Computed values

crystal	symmetry	case	method	remark	result	experiment
PbSi5	P3m1	(11-20) surface, 4.0 Å film	LDA	-	vacuum work function 4.49 eV	-
MnNiTe2	R3m	two-dimensional structure, 2 layers	rev-vdW-DF2	-	calculated energy band gap 0.00 eV	-
rocksalt hafnium nitride	-	v_Hf^0 defect, 32-atom cell	PBEsol	-	density of states N(E) averaged over approximately EF ± 0.4 eV 0.289 states/eV per atom	-
BaPtSi3 (100)	I4mm	8.8 Å film	r2SCAN	-	vacuum work function 3.73 eV	-
Ga2AlBP4	Pm	-	PBEsol	-	Voigt–Reuss–Hill shear modulus 59.75 GPa; isotropic Young's modulus in the Voigt–Reuss–Hill (VRH) scheme 148.5 GPa; E_mix (ref. GaBP2 and GaAlP2, both Pmc21) 66.12 meV atom⁻¹	-
InGaNAs	P3m1	(11-20) surface, 3.6 Å film	RPBE	-	E_vac − E_CBM 3.59 eV	-
Cu4ZnHgSi2Se8	C2	-	PBEsol	doubtful: it includes the strain energy of another functional's geometry	E_mix (ref. Cu2HgSiSe4 and Cu2ZnSiSe4, both I-4) 3.808 meV atom⁻¹	-
MgZn5O6	P3m1	v_Zn^0 defect (site 5 of 5), 36-atom cell, from the pure elements	SevenNet-l3i5 (machine-learned potential)	-	formation energy 5.19 eV	-
3R-niobium diselenide	R3m	two-dimensional structure, 2 layers	PBE+D3(BJ)	-	average nearest-neighbor distance ⟨dNN⟩ 2.594 angstrom; out-of-plane distance between the outermost atoms 9.620 angstrom; mean spacing of neighbouring layers 6.248 angstrom	-
germanium (Ge)	P-3m1	v_Ge^0 defect, 36-atom cell, from the pure elements	PBEsol	doubtful	formation energy 2.15 eV	Ge (Fd-3m): vacancy formation energy 192.9 kJ/mol
ordered AlP0.5Sb0.5	Cm	-	PET-MAD-S 1.6 (machine-learned potential)	-	ΔHf -0.44 eV/atom	-
SrCaHf2O4F4	Pm	-	PBE	-	average distance from Ca to its 8 nearest neighbors 2.461 angstrom; average distance from Sr to its 8 nearest neighbors 2.515 angstrom	-
Ca3ZnO4	P-43m	-	LDA	-	calculated energy band gap 2.48 eV	-
D0c Pt3Al	-	v_Al^0 defect, 32-atom cell	r2SCAN	-	average outward displacement of the defect's nearest neighbors -0.021 angstrom; largest atomic shift in the host crystal 0.051 angstrom	-
In2Sc2GaAlN6	Cm	-	PBE	-	volume 13.9 Å3/atom	-
B3 titanium carbide (110)	-	8.3 Å film	PBEsol	-	specific surface energy 2.07 J/m²	TiC (Fm-3m): mean surface energy 1.19 J/m² (face)
ordered Sn0.25Si0.25Ge0.5	P-4m2	Si_Ge^0 defect, 32-atom cell, from the pure elements	MACE-MPA-0 (machine-learned potential)	-	formation energy 0.04 eV	-
Cu2Ag4GaSn	Amm2	-	optB86b-vdW	doubtful: it includes the strain energy of another functional's geometry	ΔHf 0.03 eV/atom	-
CSi2O6	C2	-	HSE06@PBE	-	calculated maximum gap around the Fermi energy 8.254 eV; calculated energy gap between occupied and unoccupied states 8.254 eV	-
Hf2TiCN2	P-3m1	Sn_Ti defect, 1 in 4	LDA (VWN)	-	density of states N(E) averaged over approximately EF ± 0.4 eV 0.361 states/eV per atom	-
RuCoAl2	P4/mmm	(110) surface, 6.2 Å film	r2SCAN	doubtful: it includes the strain energy of another functional's geometry	specific surface energy 2.34 J/m²	-
cesium chloride (CsCl)	Cmmm	under -3% of biaxial strain in the (110) plane	PBE	-	calculated maximum gap around the Fermi energy 5.113 eV; calculated energy gap between occupied and unoccupied states 5.113 eV	unstrained CsCl (CsCl type, Pm-3m): band gap 8.3 eV (mostly low-temperature values)
ordered In0.5Al0.5P	R3m	v_Al^0 defect (site 2 of 4), 48-atom cell	PBE	-	average outward displacement of the defect's nearest neighbors 0.061 angstrom; largest atomic shift in the host crystal 0.122 angstrom	-
Ta2NbRu9	Cmmm	Pt substituting for Ru (site 2 of 4), 5.56% Pt	TPSS	-	density of states N(E) averaged over approximately EF ± 0.4 eV 1.043 states/eV per atom	-
cobalt (Co)	Fm-3m	(110) surface plane, 5.0 Å film	r2SCAN+rVV10	-	density of states N(E) averaged over approximately EF ± 0.2 eV 1.045 states/eV per atom; spin polarization P close to the Fermi level -71.39 %; largest single-site spin moment (m_max) 2.064 μ_B	-
ordered Mg0.5Zn0.5O	P4/mmm	-	rigid-ion Morse (force field)	-	volume 9.3 Å3/atom	-
ordered Sn0.5Ge0.5O2	Cmmm	-	PBEsol	-	volume 10.8 Å3/atom	-
InAl2N2P	P3m1	-	r2SCAN	-	cell length a 3.481 angstrom; lattice parameter c 8.705 angstrom	-
InGaAl10As12	Amm2	-	r2SCAN+rVV10	doubtful	CBM effective mass 0.33 m_e	-
Mg2ZnO3	-	(001) film, about 9 Å thick ({110} on the underlying cubic axes), with Cd for the outermost Mg	PBE	-	calculated minimum direct band gap 0.252 eV	-
6H-cadmium iodide	P-3m1	two-dimensional structure, 1 layer	PET-OMat-S+D3(BJ) (machine-learned potential)	-	cleaving energy 0.21 J/m²	-
LaI2	I4/mmm	sheet, 3 layers	r2SCAN+rVV10	-	vacuum work function 3.91 eV	-